Compound	Space group	Theory	Result
Cs2FeCrF8	P-62m	r2SCAN+rVV10	formation enthalpy -3.03 eV per atom
MnCs$_2$O$_4$	Cmc2$_1$	r2SCAN+U	calculated band gap 0.41 eV
Co$_2$Fe$_4$B$_3$	I4/mcm	r2SCAN	V/N 8.9 Å³ per atom
ZnCaSrN$_2$	I4mm	r2SCANh	formation enthalpy -0.74 eV per atom
RuAl$_2$LiO$_6$	R3	r2SCAN	V/N 9.2 Å³ per atom
Be$_2$KCsO$_3$	C2/m	HSE06	calculated band gap 3.51 eV
FeRhF8	C2/m	r2SCAN+U	magnetic moment per atom 0.30 μB per atom
Tb3NiAl5	P-62m	r2SCAN	mass density 6.02 g/cm^3; E$_{hull}$ (compound itself excluded from the hull) 81 meV per atom; density of states at the Fermi level 0.62 per eV per atom
Co$_2$La	R3m	r2SCAN	V/N 16.8 Å³ per atom
AuCs$_4$SbCl$_{10}$	Cmmm	r2SCAN+rVV10	mass density 3.69 g/cm^3; E$_{hull}$ (compound itself excluded from the hull) 27 meV per atom; cohesion energy 3.06 eV per atom
CaHgGe	P63mc	r2SCAN	formation enthalpy -0.55 eV per atom
AcPb$_2$KO$_6$	Pmn2$_1$	r2SCAN	formation enthalpy -1.81 eV per atom